Q: What does rigid-ion Morse (force field) give for tetragonal GeO₂ (+3% [001]/[110] shear strain)?
A: The ΔE vs. the undeformed cell is 4.470 meV atom⁻¹ and the shear stress σ_s is 5.084 GPa.

Task: estimate the PET-MAD-S 1.6 (machine-learned potential) result for wurtzite MgTe ((0001)-plane biaxial strain: +1.5%).
Answer: ΔE vs. the undeformed cell 2.928 meV atom⁻¹ and mean biaxial stress (tension positive) 0.907 GPa

Q: What does r2SCAN give for cubic antiperovskite Ca₃GeO (+1.5% uniaxial deformation along [001])?
A: The ΔE vs. the undeformed cell is 1.870 meV atom⁻¹ and the uniaxial tensile stress (negative in compression) is 1.883 GPa.

Task: estimate the PET-OMAD-S (machine-learned potential) result for InGa₅Sb₆ (R3) ((0001)-plane biaxial strain: +2%).
Answer: ΔE vs. the undeformed cell 7.457 meV atom⁻¹ and mean biaxial stress (tension positive) 1.960 GPa

Q: What does PET-MAD-S 1.6+D3(BJ) (machine-learned potential) give for B₂NP (Pmn2₁) (+3.6% [100]/[010] shear strain)?
A: The ΔE vs. the undeformed cell is 6.972 meV atom⁻¹ and the shear stress σ_s is 7.223 GPa.

Task: estimate the PBEsol result for MgZnHgO₃ (P2/m) (-1% uniaxial deformation along [001]).
Answer: ΔE vs. the undeformed cell 0.338 meV atom⁻¹ and uniaxial tensile stress (negative in compression) -0.876 GPa

Q: What does GFN1-xTB (tight binding) give for zinc-blende InN ((110)-plane biaxial strain: -4.5%, cell clamped out of plane)?
A: The ΔE vs. the undeformed cell is 43.23 meV atom⁻¹ and the mean biaxial stress (tension positive) is -9.800 GPa.

Task: estimate the PBEsol result for ordered Sn₀.₁Ge₀.₃Si₀.₆ (Imm2) ((100)-plane biaxial strain: -1.5%).
Answer: ΔE vs. the undeformed cell 4.985 meV atom⁻¹ and mean biaxial stress (tension positive) -2.343 GPa

Q: What does PET-OMat-S (machine-learned potential) give for MoN₂ (P6₃/mmc) (+1.6% uniaxial deformation along [11̄00])?
A: The ΔE vs. the undeformed cell is 3.481 meV atom⁻¹ and the uniaxial tensile stress (negative in compression) is 7.737 GPa.

Q: What does PET-OMat-S (machine-learned potential) give for BaHfBi2 (R-3m) (-1% biaxial strain in the (0001) plane)?
A: The ΔE vs. the undeformed cell is 1.270 meV atom⁻¹ and the mean biaxial stress (tension positive) is -0.581 GPa.

Task: estimate the r2SCAN+D3(BJ) result for MgCu₂SiS₄ (I4̄2m) ((001)-plane biaxial strain: +1.5%).
Answer: ΔE vs. the undeformed cell 2.493 meV atom⁻¹ and mean biaxial stress (tension positive) 1.445 GPa

Task: estimate the SevenNet-l3i5 (machine-learned potential) result for Ba₂SrH₃O₃Br₃ (R3) (+1% uniaxial deformation along [112̄0]).
Answer: ΔE vs. the undeformed cell 0.225 meV atom⁻¹ and uniaxial tensile stress (negative in compression) 0.330 GPa

Q: What does LDA give for ordered Ba₀.₅Sr₀.₅O₂ (Cmmm) ((100)-plane biaxial strain: -1%)?
A: The ΔE vs. the undeformed cell is 1.909 meV atom⁻¹ and the mean biaxial stress (tension positive) is -2.206 GPa.

Task: estimate the r2SCAN result for ordered Zn₀.₂₅Cd₀.₇₅S₀.₂₅Se₀.₅Te₀.₂₅ (Cm) (uniaxial ε_[010] = +3%, ε_⊥ = 0).
Answer: ΔE vs. the undeformed cell 5.945 meV atom⁻¹ and uniaxial tensile stress (negative in compression) 2.237 GPa

Q: What does Stillinger-Weber (force field) give for Cd3Zn3SeTe5 (P3m1) (+3% uniaxial strain along [0001])?
A: The ΔE vs. the undeformed cell is 5.607 meV atom⁻¹ and the uniaxial tensile stress (negative in compression) is 2.022 GPa.

Task: estimate the r2SCAN result for AlGa₂NAs₂ (Imm2) (+0.75% uniaxial deformation along [100]).
Answer: ΔE vs. the undeformed cell 0.529 meV atom⁻¹ and uniaxial tensile stress (negative in compression) 1.259 GPa